Computed values

bare C54-TiSi2(001), inhibitor layer of acetylacetone (enol) (bound by Hacac → C5H7O2* + H*), 1.57 nm² cell | r2SCAN+rVV10 (remark: this method missed its lab check on layers' densities and losses; the slab has a lower form) | saturation density of molecules, until sites are exhausted or further molecules bind over 1.7 eV more weakly than the first 2.6 molecules per nm²
beta-Si3N4 in P63/m, P on Si's site next to a vacancy of Si, in its lowest form at each charge | DFT-HSE06 (remark: not checked against measurements) | relaxation volume ΔV_rel of the -3 charge state, Fermi energy at the valence band edge 3.3 Å^3 | relaxation volume ΔV_rel of the -3 charge state, Fermi energy at the conduction band edge -3.4 Å^3 | change in formation energy per unit tensile biaxial strain in the (001) plane for charge state -3 with the Fermi level at the valence band maximum -74 meV/% | strain derivative of the defect formation energy for uniaxial stress along [100] (tensile strain positive), charge state -3, E_F at the VBM, minimum over defect orientations -134 meV/% | max ∂E_form/∂ε for [100] uniaxial stress, tension positive, maximum taken over orientations, charge state q = -3, ε_F = VBM 100 meV/%
TiBr4 + Al(CH3)3 → Ti(CH3)Br3 + Al(CH3)2Br (gas-phase ligand exchange) | ωB97X-D3(BJ) | Ti-C bond length in the first product (bond formed by the reaction) 2.01 Å | Mayer's bond order for the new titanium-carbon bond in the first-listed product 1.23 | partial atomic charge (Hirshfeld) on Ti in product 1 0.37 e | Al-Br distance (new bond, second product) 2.27 Å | Al–Br Mayer bond order in the second product (new bond) 1.12 | Al Hirshfeld charge (product 2) 0.55 e
trigonal YOF, As(Y) defect | DD-RSH-CAM | nearest-neighbour As–O distance, charge state +2 1.67 Å | As displacement from the ideal lattice site, charge state +2 0.74 Å | nearest-neighbour As–O distance, charge state 0 1.80 Å | As displacement from the ideal lattice site, charge state 0 0.43 Å | nearest-neighbour As–O distance, charge state -2 1.86 Å | As displacement from the ideal lattice site, charge state -2 0.95 Å
InGaZnO4 in P2/m, F(i) defect, Ga and Zn ordered in rows, charge 0, spin 1/2, about Cs symmetry, nucleus: In with 6 O at 2.16 to 2.25 Å, 5.15 Å from the atom with the most spin | DD-PBE0 on HSE06 geometries (remark: the isotropic part lacks core polarization) | ¹¹⁵In isotropic hyperfine constant -7.69 MHz | anisotropic ¹¹⁵In hyperfine interaction constant b (A∥ = a + 2b) 0.08 MHz
elementary step Ta(CO)4* + * → Ta(CO)3* + CO* on Si-terminated TaSi2(10-12) | harmonic transition-state theory on optB88-vdW//rev-vdW-DF2 (remark: the same calculation in rev-vdW-DF2 missed its lab check on barriers; the barrier may be too low, as DFT didn't follow the whole path) | log10(k_rev/s⁻¹) at 300 °C, per site at unit coverages 4.9
Cu5 cluster on Pt(111), unreacted with the surface | DFT-PBEsol (remark: the same calculation in r2SCAN+rVV10 missed its lab check) | energy of the heaped or upright form less the flat-lying form 0.85 eV
ionizing collision of an electron with a free BFI2 molecule producing BI2 + F⁺ + 2e | CCSD(T)//ωB97X-D3(BJ) (remark: not checked against measurements) | thermochemical threshold at 0 K 24.17 eV
gas-phase dissociative ionization e⁻ + Zn(OH)(hfac) → Zn(OH)⁺ + hfac + 2 e⁻, hfac: hexafluoroacetylacetonato | r2SCAN-D4//ωB97X-D3(BJ) (remark: not checked against measurements) | thermochemical threshold at 0 K 13.06 eV
a-SiO2 slab with 4.1 surface OH per nm², bis(ethylbenzene)molybdenum adsorbed on a full inhibitor layer of bis(dimethylamino)dimethylsilane (bound by SiMe2(NMe2)2 + H* → SiC4H12N* + C2H7N; 2.1 per nm²), 1.45 nm² cell | optB88-vdW//r2SCAN+rVV10 (remark: not checked against measurements; one patch of a glass that a learned potential made; the slab has a lower form) | molecular E_ads, negative for exothermic adsorption -1.06 eV
pre-reaction complex of the gas-phase ligand exchange Zn(C2H5)2 + AlI3 → Zn(C2H5)I + Al(C2H5)I2, singlet | PW6B95-D3(BJ)//ωB97X-D3(BJ) (remark: not checked against measurements) | enthalpy at 298 K with respect to the infinitely separated reactants -46.4 kJ/mol
BaCu6As2 in P4/mmm, r2SCAN structure | r2SCAN + Boltzmann transport with a constant mean free path (remark: this method missed its lab check) | apparent carrier conc. n_Hall at 295 K (from magnitude of avg. R_H) 1.88 ×10²² cm⁻³ | Hall mobility μ_H at 295 K per nanometer of mean free path 1.93 cm²/Vs
clean Ti-terminated TiN(111) surface with an adsorbed Ta_6 cluster, lowest flat-lying form | DFT-PBEsol (remark: the slab's magnetism may be an artefact) | d_min(Ta-Ta) in the cluster 2.54 Å | nearest-neighbor distance to a surface Ti atom 2.54 Å | net Bader charge of the cluster -2.79 e | total Hirshfeld spin moment of the cluster 0.0 μ_B | cluster–substrate binding energy excluding the relaxation of the detached cluster (positive = bound) 21.46 eV
Si(110)-H surface with 3.2 nm⁻² of additional adsorbed H on top of one H per top Si atom, removal of one surface atom as SiH3(g), 1.25 nm² cell | r2SCAN+rVV10 (remark: not checked against measurements; a rebuilt layer, which a real surface needn't reach; an upper bound) | lowest removal energy found among the sites, with any ligands supplied by the surface 2.98 eV
Cl-adsorbed Ru(0001) (θ = 4.0 Cl/nm², initially adsorbate-free surface), 0.76 nm² cell | r2SCAN+rVV10 | mean QTAIM charge of added chlorine bonded to 3 neighbouring Ru in an fcc hollow -0.49 e | mean bonded Cl–Ru interatomic distance for added chlorine occupying an fcc hollow and attached to 3 Ru 2.482 Å
amorphous In-Ga-O with In:Ga = 3:1, In atom (neighbours O at 2.04, 2.06, 2.07 and 2.07 Å; nearest metal In at 3.42 Å; 2.53 Å from the defect) at an O vacancy (charge +1; the missing O was bonded to 2 In and 1 Ga; nearest metals Ga at 1.8 Å, In at 2.5 Å, In at 2.6 Å, Ga at 2.9 Å and In at 3.6 Å) | HSE06 on r2SCAN geometries (remark: not checked against measurements; a learned potential made the glass; it may ionize in a larger cell; this method's Ga and In couplings were 30 to 70% too small in two measured radicals; the isotropic part lacks core polarization; this form is never the stable one in HSE06) | isotropic part of the ¹¹⁵In hyperfine tensor 115 MHz | smallest-magnitude principal value of the ¹¹⁵In hyperfine tensor 106 MHz | middle eigenvalue of the In-115 hyperfine matrix (ordered by magnitude) 107 MHz | A_max(¹¹⁵In) (hyperfine principal value of largest magnitude) 131 MHz
gaseous HfCl3(OAc), name: (acetato)trichlorohafnium | ωB97M-V//ωB97X-D3(BJ) | Cl(3p) character of the hole left by vertical ionisation 99 % | root-mean-square (RMS) radius of the orbital from which the electron is removed in vertical ionization 2.3 Å
H–Ir pair (neutral atoms, isolated), lowest electronic state found, relative to the separate atoms | scalar-relativistic PBE0 (remark: not checked against measurements; lacks spin-orbit coupling, which matters here) | interaction energy at a separation of 0.45 Å 180.0 eV | interaction energy at a separation of 0.5 Å 131.2 eV | interaction energy at a separation of 0.6 Å 71.38 eV | interaction energy at a separation of 0.7 Å 39.49 eV | interaction energy at a separation of 0.8 Å 21.61 eV | interaction energy at a separation of 0.9 Å 11.18 eV
the intermediate in the aqueous oxidation of the Si-Si bond of SiF3-Si(SiH3)3 (a cluster model of silicon) by peracetic acid, 3 further explicit waters, etchant at 1 mol/L, multistep oxidation; at this point: adduct | ωB97M-V/SMD//B3LYP-D4 | Si–Si(leaving group) Wiberg bond index 0.82 | IAO net charge q(Si) of the central atom 1.68 e | IAO-derived partial atomic charge on the Si being displaced -0.26 e | WBI of the newly formed Si–O bond 0.55
MgO, V(Mg) defect, charge +1, spin 3/2, about C2v symmetry, nucleus: Mg with 6 O at 2.06 to 2.13 Å, 2.12 Å from the atom with the most spin, mean of 2 alike | PBEsol on HSE06 geometries (remark: HSE06, which gave the structure, may spread the hole too far) | magnesium-25 quadrupole coupling constant eQV_zz/h -0.90 MHz | atomic spin population (Voronoi partitioning) -0.006 electrons
reaction Al(dmap)I* → AlI* + dmap* on Al/Ni-terminated NiAl(110), dmap: 1-dimethylamino-2-propoxide | harmonic transition-state theory on r2SCAN+rVV10//rev-vdW-DF2 (remark: the same calculation in rev-vdW-DF2 missed its lab check on barriers) | log10 of the forward rate constant in s⁻¹ at 200 °C -5.0 | log10 of the forward rate constant in s⁻¹ at 300 °C -1.8 | log10 of the forward rate constant in s⁻¹ at 400 °C 0.5 | log10(k_rev/s⁻¹) at 300 °C, per site at unit coverages 6.7
a-Al2O3 slab with 7.2 surface OH per nm², bis(tert-butylimido)bis(dimethylamido)molybdenum adsorbed on a full inhibitor layer of aniline (bound by aniline + OH* → C6H6N* + H2O; 4.5 per nm²), less one molecule per cell,, 1.11 nm² cell, gas at 10 Pa | transition-state theory on HSE06-D3(BJ)//r2SCAN+rVV10 (remark: not checked against measurements; crowded by its periodic images; one patch of a glass that a learned potential made; the slab has a lower form; with estimated vibrations) | log10(equilibrium coverage) of the molecularly adsorbed species at 250 °C, as a fraction of sites and with reactions neglected -7.9
cluster of 3 Au atoms on the bare monoclinic HfO2(-111) surface, unreacted with the surface | r2SCAN+rVV10 (remark: this method missed its lab check) | energy of the heaped or upright form less the flat-lying form 0.12 eV
SiH3N(CH3)2* on Si-terminated TiSi(210) (cell axes b < c < a) | rev-vdW-DF2 (remark: this method missed its lab check on binding energies) | harmonic Gibbs free energy of adsorption at 10 Pa and 200 °C -0.19 eV | harmonic Gibbs free energy of adsorption at 10 Pa and 300 °C 0.10 eV | harmonic Gibbs free energy of adsorption at 10 Pa and 400 °C 0.40 eV
a 4-layer stack of WS2 in AbA CaC AcA CbC stacking, sites lettered from the bottom, anions in capitals | HSE06 on r2SCAN+rVV10 geometries (remark: not checked against measurements) | calculated E_g 1.74 eV
RuAl in Pm-3m, Cu on Ru's site | RPBE (remark: not checked against measurements) | formation energy above that of the most favorable Cu site, at the Ru-rich extreme where the formation energy of a native defect falls to zero 0.00 eV | formation energy above that of the most favorable Cu site, at the Al-rich extreme where the formation energy of a native defect falls to zero 0.00 eV | defect formation energy relative to the lowest-energy Cu site, with chemical potentials halfway between their extremes 0.00 eV
gaseous WOI2⁻, doublet, anion of: diiodooxotungsten | PBE0-D3(BJ)//ωB97X-D3(BJ) | quartet-state electronic energy with respect to the doublet state 0.18 eV
2H-WSe2 (P63/mmc) with V on 3.12% of the W sites (5.0×10²⁰ cm⁻³), bulk layered crystal, periodic array of neutral dopants, at the undoped r2SCAN+rVV10 lattice, no spin-orbit coupling | r2SCAN on r2SCAN+rVV10 geometries (remark: the same calculation in HSE06 missed its lab check; the sampled k-points may miss some valleys) | optical mass m_opt with the acceptors replaced by host atoms and jellium at the same hole count 0.889 mₑ | unscreened Drude plasma frequency of the pure host with equivalent jellium-compensated hole doping 0.884 eV
Si3H8(ads) → SiH3SiHSiH3(ads) + H(ads) on Si-terminated RhSi(011) (MnP type, axes b < a < c) | harmonic transition-state theory on r2SCAN+rVV10//rev-vdW-DF2 (remark: the same calculation in rev-vdW-DF2 missed its lab check on barriers; an adsorbate has partly split; it probably has a faster way to split) | log10(k_rev/s⁻¹) at 300 °C, per site at unit coverages -4.1
amorphous oxide with a metal composition of In:Ga:Zn = 1:1:2, Zn atom (bonded to 4 O; 1.79 Å from the defect) at an O vacancy (charge +2; the missing O was bonded to 1 In, 1 Ga and 2 Zn; nearest metals Zn at 1.8 Å, In at 2.3 Å, Zn at 2.5 Å, Zn at 3.0 Å and Ga at 3.1 Å) | DFT-r2SCAN (remark: not checked against measurements; a learned potential made the glass; includes a lasting rearrangement of the glass; without the cell's charged background, about 0.2 eV higher per unit of positive charge; with the core hole its sign may differ) | initial-state Zn 1s core-level shift (CLS) from the mean Zn binding energy in the defect-free film 0.34 eV | Zn 1s binding energy shift in the initial-state approximation, relative to the same atom without the defect 0.35 eV
bare Co(0001), surface Co atom (bonded to 9 Co, and to F of the adsorbate; 0.1 Å above the adsorbate-free surface's top heavy atom; one of 7 alike) beside reacted SF6 (split into F4S (on Co) and 2 × F (on Co)), coverage 1.19 per nm² | r2SCAN ΔSCF on r2SCAN+rVV10 geometries (remark: its lab check passed, but had no case like this; its calibration, in a metal, may not carry over; other products may be lower; about the mean of a spin-split line) | E_B(Co 2p3/2) (E_F = 0, calibrated to one experimental line) 778.30 eV
Mo–O bond cleavage in adsorbed MoO, leaving Mo* and O*, on Mo5Si3(110) with Si termination | rev-vdW-DF2 (remark: this method puts whole depositions too far uphill) | reaction energy with each species adsorbed separately 0.20 eV